[rev-vdW-DF2//r2SCAN+rVV10] NiCl2(10-14), ligand transfer Cl* + HBr → Br* + HCl, which hands Br to a top Ni atom (originally bonded to 5 Cl), 1.44 nm² cell (remark: not checked against measurements): adsorption energy before reaction (negative if bound) = -0.32 eV, E_rxn, isolated reactants to isolated products = -0.14 eV, energy of the adsorbed product state with respect to the separated reactants = 0.64 eV
[HSE06-D3(BJ)//r2SCAN+rVV10 with a ωB97M-V cluster correction] H-covered Si(001)-2×1, reaction GaCH3(g) + H* → GaH(CH3)* (insertion in a surface bond) at a surface Ge atom next to Ge, 2.36 nm² cell (remark: not checked against measurements): reactant adsorption energy (negative if bound) = -0.50 eV, energy of reaction from isolated reactants to product = -1.34 eV
[rev-vdW-DF2//r2SCAN+rVV10] H-covered InN(0001) surface, reaction SiH2(g) + H* → SiH3* (insertion in a surface bond) at a surface In atom, H on three top atoms in four, 1.30 nm² cell (remark: not checked against measurements; a structure isn't fully relaxed): adsorption energy before reaction (negative if bound) = -1.97 eV, E_rxn at the most stable site found (product vs. separated reactants) = -2.92 eV
[r2SCAN+rVV10] α-AlF3(01-12) at its sixfold site, ligand transfer F* + SOCl2 → Cl* + SOFCl, which hands Cl to a top Al atom (originally bonded to 6 F), 1.92 nm² cell (remark: not checked against measurements): adsorption energy before reaction (negative if bound) = -1.52 eV, E_rxn, isolated reactants to isolated products = 0.30 eV, energy of the adsorbed product state with respect to the separated reactants = -0.83 eV, E_des of the gaseous product = 1.13 eV
[RPBE//r2SCAN+rVV10] bare GaAs(110), reaction In(CH3)3(g) → In(CH3)2* + CH3* (dissociative adsorption; In(CH3)2 goes to the As atom and CH3 to the Ga atom) at two top atoms that face each other across a trough (bare Ga and bare As), 1.35 nm² cell (remark: not checked against measurements): adsorption energy before reaction (negative if bound) = 0.16 eV, energy of the product relative to the separated reactants = -0.16 eV
[HSE06-D3(BJ)//r2SCAN+rVV10] α-cristobalite SiO2(101) with single silanols (one OH per surface Si) at 4.9 per nm², reaction O-Ni(acac)* + HCOOH → O-Ni(O2CH)* + Hacac (co-reactant's ligand exchange; following O-H* + Ni(acac)2 → O-Ni(acac)* + Hacac; the grafted Ni is bonded to one O and one OH of the surface), 1.63 nm² cell (remark: not checked against measurements): adsorption energy before reaction (negative if bound) = -1.16 eV, energy of reaction between isolated reactants and isolated products = 0.78 eV, best-site reaction energy including product desorption, from separated reactants to separated products (best of the sites found) = 0.55 eV, pre-desorption reaction energy, from separated reactants to adsorbed products = -0.22 eV, product desorption energy = 1.00 eV
[RPBE//r2SCAN+rVV10] bare GaN(10-10), reaction Ga(CH3)3(g) → Ga(CH3)2* + CH3* (dissociative adsorption; Ga(CH3)2 goes to the N atom and CH3 to the B atom) at two bonded surface atoms (bare B and bare N), 1.32 nm² cell (remark: not checked against measurements): adsorption energy before reaction (negative if bound) = 0.03 eV, energy of the product relative to the separated reactants = 0.29 eV
[rev-vdW-DF2//r2SCAN+rVV10] Si(110):H (1 H per top Si), etch step (*Si)(*SiH)2Si(CH3) + HF(g) → (*Si)(*SiH)SiF(CH3) + *SiH2 (HF breaking the Si-Si chain bond), 1.25 nm² cell (remark: not checked against measurements): reactant adsorption energy (negative if bound) = -0.18 eV, E(product) − E(separated reactants) = 0.28 eV, reaction energy E_rxn of product formation at the best site located, referenced to infinitely separated reactants = 0.18 eV
[RPBE//r2SCAN+rVV10] monoclinic HfO2(-111) hydroxylated to 2.3 terminal OH/nm² and 2.3 bridging OH/nm², with 2.3 H2O/nm², reaction O-H* + WF6 → O-WF5* + HF (first ligand exchange), 1.31 nm² cell (remark: not checked against measurements; includes a rearrangement of the surface): reactant adsorption energy (negative if bound) = -0.09 eV
[r2SCAN+rVV10] hydroxylated α-Al2O3(0001) surface with 15.3 nm⁻² of bridging OH, reaction O-H* + TiI4 → O-TiI3* + HI (first ligand exchange), 1.37 nm² cell (remark: not checked against measurements): reactant adsorption energy (negative if bound) = -1.62 eV, E(separated products) − E(separated reactants) = -0.81 eV, final-state energy with the by-product desorbed, referenced to the isolated reactants (best site found) = -1.47 eV, pre-desorption reaction energy E_rxn (vs. separated reactants) = -1.29 eV, gaseous product desorption energy = 0.47 eV
[HSE06-D3(BJ)//r2SCAN+rVV10] MgF2(110), ligand transfer F* + Ga(CH3)3 → CH3* + GaF(CH3)2, which hands CH3 to a top Mg atom (originally bonded to 5 F), 1.58 nm² cell (remark: not checked against measurements): adsorption energy before reaction (negative if bound) = -1.01 eV
[HSE06-D3(BJ)//r2SCAN+rVV10] β-Si3N4(0001) terminated with 6.0 NH2 and 6.0 NH groups per nm², reaction Ga-N-H* + TiCl4 → Ga-N-TiCl3* + HCl (next cycle's ligand exchange; following N-H* + GaMe3 → N-GaMe2* + CH4 and then N-GaMe2* + NH3 → N-GaMe(NH2)* + CH4 and then N-GaMe(NH2)* + NH3 → N-Ga(NH2)2* + CH4; the grafted Ga is bonded to one N and one NH2 of the surface), 1.50 nm² cell (remark: not checked against measurements): reactant adsorption energy (negative if bound) = -2.19 eV, E(separated products) − E(separated reactants) = -0.32 eV, final-state energy with the by-product desorbed, referenced to the isolated reactants (best site found) = -0.95 eV, pre-desorption reaction energy E_rxn (vs. separated reactants) = -1.44 eV, gaseous product desorption energy = 1.12 eV